rev-vdW-DF2//r2SCAN+rVV10 predicts that the reaction Al(N2H4)* + N2H4(g) → Al(N2H4)2* at a top Al atom (originally bonded to 5 F) on α-AlF3(01-12), five-coordinated site (1.92 nm² slab cell) (remark: not checked against measurements; a state may be metastable) has a ΔE_rxn for the ligand-uptake step of -0.65 eV.